Compound & Space group & System & Functional & Computed gap between the highest occupied and lowest unoccupied levels [eV] \\
\hline
tetragonal BiAgBa & P4/nmm, #129 & Au_Ag, 1 of 8 replaced & vdW-DF-C09 & 0.000 \\